## adlayer of NiCp on Al-terminated Ni2Al3(10-11), in-plane cell area 1.93 nm²
optB88-vdW//rev-vdW-DF2 results
remark: not checked against measurements; lies above a mixture of thinner and denser layers in rev-vdW-DF2
mean formation energy per adsorbate at 4.1 per nm², against Ni(s), CH4(g) and H2(g): 4.36 eV

## an adlayer of CH3CH(CH2)CH3 on Al/Cu-terminated η2-CuAl(001) (axes b < c < a), 1.23 nm² cell
RPBE//rev-vdW-DF2 results
remark: not checked against measurements; the surface itself rearranges; a forced packing, past saturation
average formation energy per adsorbed species at 6.5 per square nanometre, relative to CH4 and H2 in the gas phase: 4.84 eV

## CN adlayer on Al-terminated D0₂₃ ZrAl3(110), in-plane cell area 1.47 nm²
optB88-vdW//rev-vdW-DF2 results
remark: not checked against measurements; the surface itself rearranges; may be far too high, as forms that rebuild the surface were set aside
adlayer energy of formation normalized per adsorbate, 9.5 adsorbates per nm², reference gases CH4, NH3 and H2: 1.99 eV

## cyclopentadienyl on the Ir(100) surface, in-plane cell area 1.86 nm²
optB88-vdW//rev-vdW-DF2 results
remark: not checked against measurements
average formation energy per adsorbed species at 0.5 per square nanometre, relative to CH4 and H2 in the gas phase: 2.99 eV
average formation energy per adsorbed species at 1.1 per square nanometre, relative to CH4 and H2 in the gas phase: 3.03 eV
average formation energy per adsorbed species at 1.6 per square nanometre, relative to CH4 and H2 in the gas phase: 3.08 eV
average formation energy per adsorbed species at 2.1 per square nanometre, relative to CH4 and H2 in the gas phase: 3.12 eV
average formation energy per adsorbed species at 2.7 per square nanometre, relative to CH4 and H2 in the gas phase: 3.18 eV
average formation energy per adsorbed species at 3.2 per square nanometre, relative to CH4 and H2 in the gas phase: 3.68 eV

## CH3O adsorbed on Al/Ru-terminated RuAl(110), in-plane cell area 1.01 nm²
r2SCAN+rVV10//rev-vdW-DF2 results
remark: not checked against measurements; the surface itself rearranges; at best metastable in rev-vdW-DF2; may be far too high, as forms that rebuild the surface were set aside; the slab's lower magnetic state isn't used
adlayer energy of formation normalized per adsorbate, 12.8 adsorbates per nm², reference gases CH4, H2O and H2: 1.38 eV